Simulation summary

At the LAK on r2SCAN geometries level, an O atom (bonded to 1 In and 2 Ga at 1.82 to 2.35 Å) in amorphous InGaZnO4 with a low mass density of 4.75 g cm⁻³ (quenched structure 8, no defects) (remark: such values missed their lab check; a learned potential made the glass) shows an oxygen-17 quadrupolar coupling C_Q of 4.48 MHz.